* BeZn3SeTe3 [No. 38]: MS2 (remark: doubtful: it includes the strain energy of another functional's geometry) E_f -0.47 eV per atom
* Zr2Si3C4Ge [I-4m2]: HSE06 hybrid DFT E_f 0.10 eV per atom
* La2CoGaSb [No. 123]: DFT (PBEsol) E_f -0.70 eV per atom
* CdZn3GeO6 [R3m]: SevenNet-0+D3(BJ) (machine-learned potential) E_f -1.32 eV per atom